Computed values

## WMoSO3, sheet
DFT (PBEsol) results
remark: doubtful
EA: 4.01 eV

## trigonal copper gallium selenide (CuGaSe2) (No. 156), Al atom occupying a Ga lattice site, 1 of 9 replaced
PW91 results
DOS within ~0.4 eV of EF: 0.174 states/eV per atom